crystal & space group & system & functional & remark & result & experiment \\
\hline
Mo3S3SeTe2 & Cm, No. 8 & nanosheet, 2-layer & HSE06+D3 & - & cleavage energy Ecl 0.41 J m-2 & - \\
Pb7S5Se2 & I4/mmm, No. 139 & neutral S-on-Se antisite, 28 atoms per supercell & r²SCAN & - & mean outward NN displacement Δr around the defect -0.030 Å; maximum atomic displacement in the host lattice 0.109 Å & - \\
zinc-blende HgSe & F-43m, No. 216 & Ni-for-Hg substitution, site fraction 1/16 & SCAN+rVV10 & doubtful: it includes the strain energy of another functional's geometry & energy of substitution 0.39 eV & - \\
CdCl2-type CdBr2 & R-3m, No. 166 & nanosheet, 1 monolayer & HSE06@PBE & - & theoretical minimum direct band gap 4.424 eV & bulk CdBr2 (R-3m): band gap 4.47 eV \\
CsInBr3 (cesium indium bromide) & Fm-3m, No. 225 & - & HISS & - & theoretical minimum direct band gap 2.559 eV & - \\
ZrNi4In intermetallic & F-43m, No. 216 & Cd-for-In substitution, site fraction 1/4 & PBEsol & - & D(E) averaged from about 0.4 eV below to about 0.4 eV above EF 0.811 states/eV per atom & - \\
ordered PbS0.625Se0.375 & P-1, No. 2 & neutral Se-on-Pb antisite (site 4 of 4), 32 atoms per supercell, pure elements as reference & optB86b-vdW & doubtful: it includes the strain energy of another functional's geometry & formation energy 2.45 eV & - \\
Nb3S (niobium sulfide) & Pm-3n, No. 223 & - & PET-OMAD-S (machine-learned potential) & - & aggregate compressional wave velocity VP 5.418 km s⁻¹; polycrystalline shear wave velocity 2.701 km s⁻¹; θD from the mean sound velocity 360.1 K & - \\
BaCu3O4 (barium copper oxide) & Cmmm, No. 65 & Au-for-Cu substitution (site 2 of 2), site fraction 1/12 & r²SCAN & - & D(E) averaged from about 0.4 eV below to about 0.4 eV above EF 0.172 states/eV per atom; spin polarisation near the Fermi level -10.84 %; net spin magnetization integrated over the cell 4.187 μ_B; largest on-site spin moment 0.559 μ_B & - \\
TaIr & - & (101) film, about 11 Å thick ({210} on the underlying cubic axes) & HSE06 & - & theoretical band gap Eg 0.00 eV & - \\
Ti2SbTe2 & R-3m, No. 166 & - & r2SCAN+D3(BJ) & - & E_form -0.67 eV/atom & - \\
Cs3CrF6 & Fm-3m & - & LDA+U & - & net magnetization 0.30 μ_B/atom & - \\